Q: What does optB88-vdW//rev-vdW-DF2 give for Al(CH3)2F adspecies on the Al termination of Ni2Al3(10-11) (remark: the same calculation in rev-vdW-DF2 missed its lab check on binding energies)?
A: The ΔG_ads (harmonic approximation, 200 °C, 10 Pa) is -0.53 eV, the ΔG_ads (harmonic approximation, 300 °C, 10 Pa) is -0.27 eV and the ΔG_ads (harmonic approximation, 400 °C, 10 Pa) is -0.01 eV.